Calculated properties

| formula | space group | functional | result |
|---|---|---|---|
| NbNiAu | P-6m2 | r²SCAN | electrons per atom (filled shells, Nb 4d) 4.4; band centre from the Fermi level (filled shells, Nb 4d) -2.27 eV; electrons per atom (filled shells, Ni 3d) 8.8; band centre from the Fermi level (filled shells, Ni 3d) -1.42 eV; electrons per atom (filled shells, Au 5d) 9.5; band centre from the Fermi level (filled shells, Au 5d) -5.39 eV |
| Mg₂Ir₂Zn₃ | No. 12 | r²SCAN | electrons per atom (filled shells, Ir 5d) 8.6; band centre from the Fermi level (filled shells, Ir 5d) -2.52 eV; electrons per atom (filled shells, Zn 3d) 10; band centre from the Fermi level (filled shells, Zn 3d) -7.49 eV |
| Co₄PdS₈ | No. 12 | r²SCAN | electrons per atom (filled shells, Co 3d) 7.6; band centre from the Fermi level (filled shells, Co 3d) -1.95 eV; electrons per atom (filled shells, Pd 4d) 8.7; band centre from the Fermi level (filled shells, Pd 4d) -3.87 eV; electrons per atom (filled shells, S 3p) 4.4; band centre from the Fermi level (filled shells, S 3p) -3.85 eV |
| RhPt8Ga6 | R-3 | r²SCAN | electrons per atom (filled shells, Rh 4d) 8.4; band centre from the Fermi level (filled shells, Rh 4d) -2.79 eV; electrons per atom (filled shells, Pt 5d) 9.0; band centre from the Fermi level (filled shells, Pt 5d) -3.96 eV; electrons per atom (filled shells, Ga 4s) 1.1; band centre from the Fermi level (filled shells, Ga 4s) -8.17 eV |
| NbGe | No. 198 | r²SCAN | electrons per atom (filled shells, Nb 4d) 4.3; band centre from the Fermi level (filled shells, Nb 4d) -2.15 eV; electrons per atom (filled shells, Ge 4s) 1.3; band centre from the Fermi level (filled shells, Ge 4s) -8.69 eV; electrons per atom (filled shells, Ge 4p) 2.7; band centre from the Fermi level (filled shells, Ge 4p) -2.97 eV |
| TmNiP | No. 194 | r²SCAN | electrons per atom (filled shells, Tm 5d) 2.2; electrons per atom (filled shells, Ni 3d) 8.9; band centre from the Fermi level (filled shells, Ni 3d) -2.16 eV; electrons per atom (filled shells, P 3p) 3.9; band centre from the Fermi level (filled shells, P 3p) -4.09 eV |
| C8H6Cl2O2 | P-1 | r²SCAN+rVV10 | electrons per atom (filled shells, Cl 3p) 5.0; band centre from the valence band top (filled shells, Cl 3p) -2.84 eV |
| Fe₂NiPt₆ | No. 69 | r²SCAN | electrons per atom (filled shells, Fe 3d) 6.4; band centre from the Fermi level (filled shells, Fe 3d) -4.07 eV; electrons per atom (filled shells, Ni 3d) 8.7; band centre from the Fermi level (filled shells, Ni 3d) -2.20 eV; electrons per atom (filled shells, Pt 5d) 9.0; band centre from the Fermi level (filled shells, Pt 5d) -3.57 eV |
| Pb₄La₂O₇ | No. 2 | r²SCAN+rVV10 | electrons per atom (filled shells, La 4f) 0.2; band centre from the valence band top (filled shells, La 4f) -1.35 eV; electrons per atom (filled shells, O 2p) 4.8; band centre from the valence band top (filled shells, O 2p) -1.86 eV |
| ordered Rb₀.₅K₀.₅MnBr₃ | No. 15 | r²SCAN+U+rVV10 | electrons per atom (filled shells, Rb 4p) 6.0; band centre from the valence band top (filled shells, Rb 4p) -9.22 eV; electrons per atom (filled shells, K 3p) 6.0; band centre from the valence band top (filled shells, K 3p) -11.56 eV; electrons per atom (filled shells, Mn 3d) 5.2; band centre from the valence band top (filled shells, Mn 3d) -2.79 eV |
| half-Heusler DyPtSb | - | r²SCAN | electrons per atom (filled shells, Sb 5p) 3.6; band centre from the valence band top (filled shells, Sb 5p) -3.49 eV |
| Sr₂TiPd₄Sb₃ | No. 115 | r²SCAN | electrons per atom (filled shells, Ti 3d) 2.8; band centre from the Fermi level (filled shells, Ti 3d) -1.74 eV; electrons per atom (filled shells, Pd 4d) 9.4; band centre from the Fermi level (filled shells, Pd 4d) -3.47 eV; electrons per atom (filled shells, Sb 5s) 1.6; band centre from the Fermi level (filled shells, Sb 5s) -9.97 eV |
| RbPaAt6 | C2/m | r²SCAN+rVV10 | electrons per atom (filled shells, Rb 4p) 6.0; band centre from the valence band top (filled shells, Rb 4p) -11.21 eV; electrons per atom (filled shells, Pa 6d) 2.8; band centre from the valence band top (filled shells, Pa 6d) -3.17 eV; electrons per atom (filled shells, Pa 5f) 1.7; band centre from the valence band top (filled shells, Pa 5f) -1.15 eV |
| TaFeAs | No. 216 | r²SCAN | electrons per atom (filled shells, As 4p) 3.7; band centre from the valence band top (filled shells, As 4p) -4.47 eV |
| Co₃Pd₅ | No. 123 | r²SCAN | electrons per atom (filled shells, Co 3d) 7.6; band centre from the Fermi level (filled shells, Co 3d) -2.75 eV; electrons per atom (filled shells, Pd 4d) 9.3; band centre from the Fermi level (filled shells, Pd 4d) -3.08 eV |
| ordered SrRuGe₀.₅Si₀.₅ | No. 99 | r²SCAN | electrons per atom (filled shells, Si 3p) 3.0; band centre from the Fermi level (filled shells, Si 3p) -3.08 eV |
| K₃Ba₂NpS₆ | No. 12 | r²SCAN+rVV10 | electrons per atom (filled shells, K 3p) 6.0; band centre from the valence band top (filled shells, K 3p) -13.17 eV; electrons per atom (filled shells, Ba 5p) 6.0; band centre from the valence band top (filled shells, Ba 5p) -11.98 eV; electrons per atom (filled shells, Np 6d) 2.6; electrons per atom (filled shells, Np 5f) 3.9 |
| Pd₅Cu₂Bi | No. 139 | r²SCAN | electrons per atom (filled shells, Pd 4d) 9.4; band centre from the Fermi level (filled shells, Pd 4d) -2.80 eV; electrons per atom (filled shells, Cu 3d) 9.8; band centre from the Fermi level (filled shells, Cu 3d) -2.29 eV; electrons per atom (filled shells, Bi 6s) 1.7; band centre from the Fermi level (filled shells, Bi 6s) -11.56 eV |
| ordered SrZn₂In₀.₅Al₁.₅ | No. 115 | r²SCAN | electrons per atom (filled shells, Al 3p) 3.1; band centre from the Fermi level (filled shells, Al 3p) -2.28 eV |
| Zr₄NSe₅ | No. 12 | r²SCAN | electrons per atom (filled shells, Zr 4d) 2.6; band centre from the Fermi level (filled shells, Zr 4d) -2.99 eV; electrons per atom (filled shells, N 2p) 4.1; band centre from the Fermi level (filled shells, N 2p) -4.96 eV; electrons per atom (filled shells, Se 4p) 4.5; band centre from the Fermi level (filled shells, Se 4p) -3.13 eV |
| La₃Cu₂Zn | No. 123 | r²SCAN | electrons per atom (filled shells, La 5d) 2.5; band centre from the Fermi level (filled shells, La 5d) -1.78 eV; electrons per atom (filled shells, La 4f) 0.2; band centre from the Fermi level (filled shells, La 4f) -1.26 eV; electrons per atom (filled shells, Cu 3d) 9.7; band centre from the Fermi level (filled shells, Cu 3d) -3.01 eV |
| RaPtCm2O5 | P4/mbm | r²SCAN | electrons per atom (filled shells, Pt 5d) 8.3; band centre from the valence band top (filled shells, Pt 5d) -2.53 eV; electrons per atom (filled shells, Cm 6d) 1.2; band centre from the valence band top (filled shells, Cm 6d) -3.41 eV; electrons per atom (filled shells, Cm 5f) 7.1; band centre from the valence band top (filled shells, Cm 5f) -1.39 eV |
| Ca₂Rh₄GaGe₃ | No. 115 | r²SCAN | electrons per atom (filled shells, Ge 4s) 1.4; band centre from the Fermi level (filled shells, Ge 4s) -9.34 eV; electrons per atom (filled shells, Ge 4p) 2.9; band centre from the Fermi level (filled shells, Ge 4p) -3.64 eV |
| ScZr₂Cu₃ | No. 123 | r²SCAN | electrons per atom (filled shells, Sc 3d) 1.9; band centre from the Fermi level (filled shells, Sc 3d) -1.93 eV; electrons per atom (filled shells, Zr 4d) 3.3; band centre from the Fermi level (filled shells, Zr 4d) -2.00 eV; electrons per atom (filled shells, Cu 3d) 9.7; band centre from the Fermi level (filled shells, Cu 3d) -3.37 eV |